compound; space group; case; theory; remark; result
Sc3ZnC; Cmcm; -; DFT-PBEsol; -; volume 17.5 Å³/atom
Sc2ZrTaN4; P2/m; +2.25% uniaxial strain along [001]; DFT (LDA); -; density of states within about 0.2 eV of the Fermi level 0.276 states/eV per atom
RuBi4Br2; I4/m; +3% biaxial strain in the (110) plane; TASK; doubtful: the cells may differ in a second way, such as a distortion that only some of them made, so their differences needn't come from the stated change; calculated band gap 1.19 eV
HgMg3Se3Te; P3m1; -; DFT-PBEsol; -; "elastic constant C13 32.89 GPa; elastic constant C33 59.17 GPa; elastic constant C44 12.36 GPa; Poisson's ratio (Hill average) 0.363; longitudinal speed of sound in a polycrystal 3.638 km/s; transverse speed of sound in a polycrystal 1.685 km/s"